Crystal & Space group & Case & Functional & Remark & Result \\
\hline
Sc-substituted wurtzite AlN (16.7% cation-site substitution) & - & (0001) film, equibiaxial strain +1%, one SQS realization, cell contents Al₄₀Sc₈N₄₈ & DFT-r2SCAN & not checked against measurements & open-circuit longitudinal sound velocity along the c axis 9.68 km s⁻¹ \\
polar orthorhombic (Pca21) HfO2 with Ba on 3.12% of the cation sites and compensating vacancies on 1.56% of the O sites & - & clamped to the polar phase's (111) plane at +3% biaxial strain, in its own lowest orientation, one quasi-random Hf31BaO63 cell & DFT-r2SCAN & not checked against measurements & calculated energy band gap (counting any defect levels) 4.59 eV \\
Al₂O₃ (amorphous, initially bare) after HF adsorption to a surface coverage of 9.9 per square nanometer & - & reaction HF(g) → HF(surface, split or whole), 1.11 nm² supercell & r²SCAN+rVV10 & not checked against measurements; a rebuilt layer, which a real surface needn't reach; one patch of a glass that a learned potential made; the slab may be too thin & average ΔE of reaction over the coverage range from zero to the present coverage -1.62 eV; mean energy of reaction for raising the coverage from 7.2 per nm² to this value -1.33 eV \\
zinc-blende ZnSe & - & substitutional boron impurity at the zinc site & DD-RSH-CAM & a charge may not be stable; a further charge may be stable; this method missed its lab check & maximum stable charge state 1 e; lowest stable defect charge state -1 e \\
Al–O bond cleavage in AlF₂(H₂O)-OAl(OH)₂(H₂O) (a cluster model of Al₂O₃) by HF in aqueous solution & - & 3 additional explicit H₂O, etchant at 1 mol L⁻¹, path starting with binding of the new group at the metal center & ωB97M-V/C-PCM//B3LYP-D4 & this method missed its lab check; the metal has fewer neighbors than in many solids, so may react far more easily than its film; the metal may hold too few waters; ωB97M-V's barriers on metals are below measured ones; forms with a further bridge, which can be much lower, were left out & Gibbs free energy barrier at 25 °C (largest rise from the reactants or any preceding minimum) 19.8 kJ/mol; log10 of the Eyring rate constant per bond (s⁻¹) at 25 °C and 1 M etchant 9.3 \\
isolated slab with 3 metal-atom layers built from bulk ferroelectric Pca21 HfO₂ in the (111) orientation & - & polar axis along c, 4 × (O → 2 F) per face per 45 Å² cell, face polarity as cut & r²SCAN+rVV10 & not checked against measurements; the film left that phase as it relaxed, and what it became depends on the search & surface excess energy per unit area, averaged over the top and bottom surfaces and referenced to the crystal and free HF and H₂O at 0 K -0.931 J/m²; total energy referenced to the monoclinic (P21/c) bulk crystal and isolated HF and H₂O at T = 0 K -390.5 meV per cation; E_sub per substitution of 2 F for one O on the pristine slab, using HF and producing H₂O (negative when energetically favoured) -1.830 eV; E_vac(P+ face) − E_vac(P− face) 0.42 eV \\
Si–F bond-breaking reaction of Si(SiH₃)₃–F, a cluster model for Si following halogen-based etching, with OH⁻(aq) & - & with 2 extra explicit water molecules and 1 M etchant, via an associative route & r²SCAN-D4/SMD//B3LYP-D4 & this method missed its lab check; rough, as its top isn't a saddle & Gibbs free energy barrier at 25 °C (largest rise from the reactants or any preceding minimum) 33.0 kJ/mol; log10 of the Eyring rate constant per bond (s⁻¹) at 25 °C and 1 M etchant 7.0 \\
a-InGaZnO₄ at a low density of 5.24 g/cm³ & - & O atom (neighbours Ga at 1.84 Å (which has 3 O), Zn at 1.99 Å (4 O), In at 2.06 Å (6 O); 3.07 Å from the defect) at an O vacancy holding one H (charge 0; as H on metal; the missing O was bonded to 1 Ga and 2 Zn; nearest metals Ga at 1.8 Å, Zn at 1.9 Å, Zn at 2.1 Å, Zn at 2.8 Å and Zn at 3.8 Å) & LAK on r²SCAN geometries & not checked against measurements; a learned potential made the glass; it may ionize in a larger cell; this form is never the stable one in HSE06 & A_iso(¹⁷O) -68.0 MHz; principal ¹⁷O hyperfine coupling constant of smallest magnitude -50.0 MHz; intermediate-magnitude principal component of the oxygen-17 hyperfine interaction -50.0 MHz; principal ¹⁷O HFCC (largest in magnitude) -104 MHz \\
baddeleyite (zirconium dioxide) & - & native zirconium interstitial, charge +3, spin 1/2, about C1 symmetry, nucleus: Zr with 7 O at 2.01 to 2.26 Å, 2.96 Å from the atom with the most spin & PBEsol on HSE06 geometries & hardly checked against measurements for such a metal; the orbital term is left out, and may be large; the isotropic part lacks core polarization & axial hyperfine parameter b of ⁹¹Zr (defined by A∥ = a + 2b) -1.59 MHz \\
the reaction SiCl3F* → SiCl3* + F* on Ru/Si-terminated CsCl-type RuSi(110) & - & - & r²SCAN+rVV10//rev-vdW-DF2 & not checked against measurements & reaction energy with each species adsorbed separately -0.55 eV \\
cuprite (copper(I) oxide) & - & substitutional nitrogen impurity at the oxygen site paired with hydrogen at an interstitial site, charge 0, atom: Cu with 1 N at 1.87 Å and 1 O at 1.88 Å, 1.9 Å from the defect & DFT-r2SCAN & - & ground-state Bader charge of Cu 0.53 e; Δq_Bader(Cu) relative to the pristine bulk -0.02 e \\
(1 0 0)-oriented cubic rhodium aluminide surface & Pm-3m, #221 & outer planes as cut: Rh/Al/Rh/Al at depths of 0.0/1.5/3.0/4.5 Å & rev-vdW-DF2 & not checked against measurements & work function φ 4.72 eV \\
amorphous 10:1:1 indium-gallium-zinc oxide & - & O atom (bonded to 3 In and 1 Ga at 1.95 to 2.64 Å), undefected host, quenched structure no. 3 & r²SCAN with semicore states & such values missed their lab check; a learned potential made the glass & C_Q(¹⁷O) 3.59 MHz \\
Pt in place of one Co atom in the top plane of the ferromagnetic Co(0001) surface & - & - & rev-vdW-DF2 & this method missed its lab check on pure metals & substitution energy of Pt for Co relative to solid Pt and ferromagnetic bulk Co -0.65 eV; segregation energy E_seg with respect to the same type of site at a depth of 4.0 Å (negative if this site is favoured) -0.57 eV \\
BP & F-43m & Cd on B's site at the coherent twin boundary on (111), a rotation twin, charge -1 & r²SCAN (VASP) & - & Q_Bader(Cd), site nearest the fault plane 0.4 e; distance from Cd on the site closest to the fault plane to its nearest P neighbor 2.305 angstrom; Cd off-site displacement (site nearest the fault plane) 0.03 angstrom; shortest Cd–P bond length far from the fault 2.304 angstrom; off-site shift Δr(Cd) at a site remote from the fault 0.01 angstrom \\
bare TiN(100) surface & - & C atom (in C4F5; bonded to 2 C and F) of reacted hexafluorobutadiene (split into C4F5 (on Ti) and F (on Ti)), coverage 0.86 × 10¹⁴ cm⁻² & r²SCAN ΔSCF on r²SCAN+rVV10 geometries & its lab check passed, but had no case like this; other products may be lower & C 1s binding energy (referenced to the Fermi level, calibrated to one measured line) 287.42 eV \\
adsorbate-free (111) surface of CoSi₂ with Si/Co/Si as its top three atomic layers & - & C atom (bonded to O and 2 C) of intact adsorbed acetylacetone (enol), coverage 0.91 × 10¹⁴ cm⁻² & r²SCAN on r²SCAN+rVV10 geometries & - & Bader charge on C in the ground state 0.63 e; Bader charge on C in the core-hole state, including the charge of the hole -0.51 e; adsorbate's uptake of Bader electrons in response to core ionisation (overstates the charge transfer) 0.94 \\
the gas-phase reaction Si(CH3)3(N(CH3)2) + HOSiH2OSiH2OH → Si(CH3)3(OSiH2OSiH2OH) + HN(CH3)2 & - & second reactant: a molecular model of a pair of neighbouring silanols; surface modeled: silica & ωB97M-V//ωB97X-D3(BJ) & not checked against measurements & enthalpy of reaction at 298 K -71.6 kJ/mol; reaction Gibbs free energy (T = 100 °C, p = 1 bar) -64.8 kJ/mol; reaction Gibbs free energy (T = 200 °C, p = 1 bar) -62.5 kJ/mol; reaction Gibbs free energy (T = 300 °C, p = 1 bar) -60.1 kJ/mol; reaction Gibbs free energy (T = 400 °C, p = 1 bar) -57.5 kJ/mol \\
Ga₂O₃ in the amorphous phase & - & O atom (bonded to 3 Ga; 3.60 Å from the defect) at interstitial H (charge +1; as a hydroxyl; nearest metals Ga at 2.4 Å, Ga at 2.5 Å, Ga at 2.8 Å, Ga at 3.3 Å and Ga at 3.3 Å) & HSE06 on r²SCAN geometries & such values missed their lab check; a learned potential made the glass; includes a lasting rearrangement of the glass & C_Q(¹⁷O) 5.57 MHz \\
bare NiAl(110) surface & - & surface Al atom (bonded to 6 Ni and 3 Al, and to Cl and Mo of the adsorbate; 0.1 Å above the adsorbate-free surface's top heavy atom) beside reacted MoOCl4 (split into Cl3MoO (on Al and Ni) and Cl (on Al and Ni)), coverage 1.08 × 10¹⁴ cm⁻² & RPBE ΔSCF on r²SCAN+rVV10 geometries & its lab check passed, but had no case like this; its calibration, in a metal, may not carry over; other products may be lower & Al 2p3/2 binding energy (referenced to the Fermi level, calibrated to one measured line) 72.95 eV \\
tetragonal BTO & P4mm, #99 & tetragonal perovskite structure, in shear on (001) along [010], other stresses relaxed & HSE06 on r²SCAN geometries & the same calculation in r2SCAN missed its lab check; in r2SCAN the structure is unstable, or nearly so, even before it's strained; earlier instabilities weren't tested & theoretical strength in shear τth (estimated at the strain of the r²SCAN stress peak) 8.41 GPa \\
amorphous 2:1:1 indium-gallium-zinc oxide & - & O atom (bonded to 3 In at 2.07 to 2.17 Å), undefected host, quenched structure no. 1 & HSE06 on r²SCAN geometries & such values missed their lab check; a learned potential made the glass & C_Q(¹⁷O) 4.56 MHz \\
tetragonal Ni₂CaP₂ & I4/mmm, #139 & J ⟂ [010] within the (101) surface plane, single crystal, Fuchs-Sondheimer-type diffuse surfaces with p = 0 & r²SCAN + a Boltzmann size-effect model & not checked against measurements; its bulk resistivity comes from a calculation that missed its lab check & thin-film resistivity at 295 K and 5 nm thickness 19.5 μΩ-cm; thin-film resistivity at 295 K and 10 nm thickness 15.2 μΩ-cm; thin-film resistivity at 295 K and 20 nm thickness 12.9 μΩ-cm \\
cubic Nb₂F₅ & Im-3m, #229 & - & RPBE//rev-vdW-DF2 & has imaginary modes; open d shells are described poorly without a U; only collinear orders in a small cell were searched & M_tot per f.u. 0.33 μB; site magnetic moment (max.) 0.12 μB \\
molybdenite (molybdenum disulphide) & P6₃/mmc, #194 & substitutional lead impurity at the molybdenum site & r²SCAN+rVV10 with HSE06 band edges & - & ZPL for capture of a valence-band hole (initial charge state -2) 0.96 eV; Franck–Condon relaxation energy on hole trapping by the -2 charge state 0.03 eV; PL band width W(300 K) for hole capture by the -2 state 0.10 eV \\
α-quartz silica & - & substitutional arsenic impurity at the silicon site, spin magnetic moments of 0 and 1 μB in charge states +1 and 0, respectively & DFT-HSE06 & one charge is never the lowest (negative U); such values missed their lab check & PL FWHM (0 K, electron capture, initial charge +1) 0.51 eV; PL band width W(0 K) for hole capture by the 0 state 0.71 eV \\
amorphous In-Zn-O with In:Zn = 1:1 & - & O atom (bonded to 3 Zn; 3.62 Å from the defect) at an O vacancy holding one H (charge +1; as H on metal; the missing O was bonded to 2 In and 1 Zn; nearest metals Zn at 1.9 Å, In at 1.9 Å, In at 2.1 Å, Zn at 3.4 Å and Zn at 3.5 Å) & HSE06 on r²SCAN geometries & such values missed their lab check; a learned potential made the glass & C_Q(¹⁷O) 4.41 MHz \\
amorphous In-Zn-O with In:Zn = 2:1 & - & Zn atom (neighbours O at 2.03, 2.04, 2.08 and 2.20 Å; H at 1.74 Å; nearest metal Zn at 2.87 Å; 1.74 Å from the defect) at an O vacancy holding one H (charge +1; as H on metal; the missing O was bonded to 2 In and 2 Zn; nearest metals In at 2.1 Å, Zn at 2.2 Å, Zn at 2.6 Å, In at 2.6 Å and Zn at 3.3 Å) & r²SCAN ΔSCF & not checked against measurements; a learned potential made the glass; without the cell's charged background, about 0.2 eV higher per unit of positive charge & core-electron binding energy shift ΔCEBE of Zn 2p from the Zn mean in the defect-free film -0.01 eV \\
3C-SiC & F-43m & interstitial O & r²SCAN with HSE06 band edges & a further charge may be stable; a lower state may be missing & only thermodynamically stable charge state 0.00 e \\
cleavage of adsorbed IrO(chd) into surface-bound IrO and chd fragments on Ir(111) & - & chd: 1,3-cyclohexadiene & r²SCAN+rVV10//rev-vdW-DF2 & this method puts whole depositions too far uphill & reaction energy with each species adsorbed separately -0.59 eV \\
Ru(dmbd)(CO)3 adsorbed on Ru(10-11) & - & dmbd: 2,3-dimethylbutadiene & rev-vdW-DF2 & this method missed its lab check; some starts fell apart, so it may be short-lived & binding energy to the surface (negative if bound) -4.44 eV; E_f (vs. Ru(s), CH₄(g), H₂O(g), H₂(g)) 6.77 eV \\
Ru(0001)/β-Si₃N₄(0001) CSL heterointerface containing W & - & one solute atom per 1.58 nm², with Si₃N₄ strained 2.6% and 2.6% to fit a 25:3 surface-cell match at 30° rotation & DFT-PBEsol & not checked against measurements; an idealized interface, with no sites tried inside the Si3N4 & segregation energy at the most stable site, relative to a substitutional site in bulk Ru (negative = favorable segregation) -0.52 eV \\